First-principles data

r2SCAN+rVV10 gives monoclinic ordered SnSe0.5S0.5 (No. 11) (300 K) a phonon thermal conductivity along the a axis of 1.3 W m-1 K-1, a phonon thermal conductivity along b of 3.0 W m-1 K-1 and a κ_ph ∥ c of 0.89 W m-1 K-1. r2SCAN+rVV10 gives rhombohedral ZnMnTe2 (No. 160) (300 K) a phonon thermal conductivity (κ_ph) of 9.1 W m-1 K-1, a lattice contribution to thermal conductivity in the isotopically pure limit of 9.2 W m-1 K-1, a lattice thermal conductivity of a polycrystal with 100 nm grains of 3.9 W m-1 K-1, a lattice heat diffusivity of 6.7 mm²/s, a C_V per unit volume of 1.35 MJ/(m³ K) and an anharmonic phonon linewidth as a percentage of phonon frequency (weighted by heat capacity) of 1.2.